Within binary-encounter-Bethe (BEB) theory on Hartree-Fock orbitals with an ωB97M-V threshold, gaseous SnOF2 (name: difluorooxotin) is found to have a peak total electron-impact ionization cross section of 6.37 Å².
Within binary-encounter-Bethe (BEB) theory on Hartree-Fock orbitals with an ωB97M-V threshold, gaseous OsOCl (name: chlorooxoosmium) (remark: not checked against measurements; Hartree-Fock's electronic state may differ from DFT's) is found to have a peak total electron-impact ionization cross section of 8.91 Å² and an electron energy at the peak of the ionization cross section of 80 eV.
Within binary-encounter-Bethe (BEB) theory on Hartree-Fock orbitals with an ωB97M-V threshold, gaseous WO2Br (name: bromodioxotungsten) (remark: not checked against measurements; Hartree-Fock's electronic state may differ from DFT's) is found to have a peak total electron-impact ionization cross section of 9.77 Å² and an electron energy at the peak of the ionization cross section of 82 eV.
Within binary-encounter-Bethe (BEB) theory on Hartree-Fock orbitals with an ωB97M-V threshold, gaseous LaCl2(NEtMe) (name: dichloro(ethylmethylamido)lanthanum) (remark: not checked against measurements; Hartree-Fock's electronic state may differ from DFT's) is found to have a peak total electron-impact ionization cross section of 21.6 Å² and an electron energy at the peak of the ionization cross section of 72 eV.
Within binary-encounter-Bethe (BEB) theory on Hartree-Fock orbitals with an ωB97M-V threshold, gaseous Te(iPr)F (name: fluoro(isopropyl)tellurium) (remark: not checked against measurements) is found to have a peak total electron-impact ionization cross section of 13.3 Å² and an electron energy at the peak of the ionization cross section of 73 eV.
Within binary-encounter-Bethe (BEB) theory on Hartree-Fock orbitals with an ωB97M-V threshold, gaseous LiH (name: lithium hydride) (remark: not checked against measurements) is found to have a peak total electron-impact ionization cross section of 3.46 Å² and an electron energy at the peak of the ionization cross section of 37 eV.
Within binary-encounter-Bethe (BEB) theory on Hartree-Fock orbitals with an ωB97M-V threshold, gaseous SeCl(NHMe) (name: chloro(methylamido)selenium) (remark: not checked against measurements) is found to have a peak total electron-impact ionization cross section of 12.1 Å² and an electron energy at the peak of the ionization cross section of 70 eV.
Within binary-encounter-Bethe (BEB) theory on Hartree-Fock orbitals with an ωB97M-V threshold, gaseous TiCp2Me2 (name: bis(cyclopentadienyl)dimethyltitanium) (remark: not checked against measurements; Hartree-Fock's electronic state may differ from DFT's) is found to have a peak total electron-impact ionization cross section of 31.0 Å² and an electron energy at the peak of the ionization cross section of 74 eV.
gaseous ReF5 (name: rhenium pentafluoride) was studied in binary-encounter-Bethe (BEB) theory on Hartree-Fock orbitals with an ωB97M-V threshold (remark: not checked against measurements; Hartree-Fock's electronic state may differ from DFT's), where its peak total electron-impact ionization cross section equals 8.31 Å² and its electron energy at the peak of the ionization cross section equals 124 eV.
gaseous Pt(MeCp)Me (name: methyl(methylcyclopentadienyl)platinum) was studied in binary-encounter-Bethe (BEB) theory on Hartree-Fock orbitals with an ωB97M-V threshold (remark: not checked against measurements; Hartree-Fock's electronic state may differ from DFT's; a ground state's spin is unsure), where its peak total electron-impact ionization cross section equals 22.9 Å² and its electron energy at the peak of the ionization cross section equals 74 eV.
Within binary-encounter-Bethe (BEB) theory on Hartree-Fock orbitals with an ωB97M-V threshold, gaseous TiFCl2 (name: dichlorofluorotitanium) (remark: not checked against measurements; Hartree-Fock's electronic state may differ from DFT's) is found to have a peak total electron-impact ionization cross section of 10.3 Å² and an electron energy at the peak of the ionization cross section of 77 eV.
gaseous SiH(NHtBu) (name: (tert-butylamido)hydridosilicon) was studied in binary-encounter-Bethe (BEB) theory on Hartree-Fock orbitals with an ωB97M-V threshold (remark: not checked against measurements), where its peak total electron-impact ionization cross section equals 16.5 Å² and its electron energy at the peak of the ionization cross section equals 70 eV.
Within binary-encounter-Bethe (BEB) theory on Hartree-Fock orbitals with an ωB97M-V threshold, gaseous GaMe2(OAc) (name: (acetato)dimethylgallium) (remark: not checked against measurements) is found to have a peak total electron-impact ionization cross section of 15.2 Å² and an electron energy at the peak of the ionization cross section of 84 eV.
Within binary-encounter-Bethe (BEB) theory on Hartree-Fock orbitals with an ωB97M-V threshold, gaseous SiF(NH3) (name: amminefluorosilicon) (remark: not checked against measurements) is found to have a peak total electron-impact ionization cross section of 7.94 Å² and an electron energy at the peak of the ionization cross section of 66 eV.
Within binary-encounter-Bethe (BEB) theory on Hartree-Fock orbitals with an ωB97M-V threshold, gaseous RuS3 (name: ruthenium trisulfide) (remark: not checked against measurements; Hartree-Fock's electronic state may differ from DFT's) is found to have a peak total electron-impact ionization cross section of 14.7 Å² and an electron energy at the peak of the ionization cross section of 66 eV.
gaseous As(SiH3)2 (name: bis(silyl)arsenic) was studied in binary-encounter-Bethe (BEB) theory on Hartree-Fock orbitals with an ωB97M-V threshold (remark: not checked against measurements), where its peak total electron-impact ionization cross section equals 13.0 Å² and its electron energy at the peak of the ionization cross section equals 57 eV.